First-principles data

Calculations on orthorhombic Al3 Cd3 Ir2 Rh4 [Pmmm, #47] with hybrid DFT (HSE06) yield an energy of formation of -0.74 eV/atom. Calculations on LaBiIn2O6 [P-6m2] with hybrid DFT (HSE06) yield a density of 7.268 g/cm³, a mean distance to the nearest neighbour of 2.172 Å, a lattice constant a of 3.766 Å, a lattice constant c of 25.05 Å and a mean distance from the La site to its 6 nearest neighbours of 2.413 Å. With PET-MAD-S 1.6 (machine-learned potential), we obtain for In2LaPt [Cmcm] a shear modulus (Hill average) of 34.41 GPa, a Young's modulus (Hill average) of 90.14 GPa, a Poisson's ratio (Hill average) of 0.310, a longitudinal speed of sound in a polycrystal of 3.550 km/s, a transverse speed of sound in a polycrystal of 1.863 km/s and an elastic Debye temperature of 216.3 K. With DFT (PBEsol), we obtain for orthorhombic Ce2 Fe1 Ge4 [Amm2, #38] an energy of formation of -0.61 eV/atom. With hybrid DFT (HSE06), we obtain for tetragonal O12 Sr4 Ti1 Zr3 [P4/mmm, #123] (pressurized to 2 GPa) a calculated band gap of 3.29 eV. Calculations on trigonal Cd2 Hg2 Se3 Te1 [P3m1, #156] with PET-MAD-S 1.6 (machine-learned potential) yield an energy of formation of -0.46 eV/atom. Calculations on cubic Ge1 Ir1 Mn1 Mo1 [F-43m, #216] with PET-OMat-S (machine-learned potential) yield a volume of 14.1 Å³/atom. Calculations on rhombohedral germanium phosphide [R-3m, #166] (same cell size and shape as SiP) with rev-vdW-DF2 yield an elastic constant C33 of 61.01 GPa, an elastic constant C44 of 21.08 GPa and a Poisson's ratio (Hill average) of 0.223.